ordered Mg₀.₂Hg₀.₈Se₀.₂Te₀.₈ (#44) was studied in GAM, where its B0 equals 28 GPa. Within PET-OMat-S (machine-learned potential), KSrP (R-3m) is found to have a B0 of 26 GPa.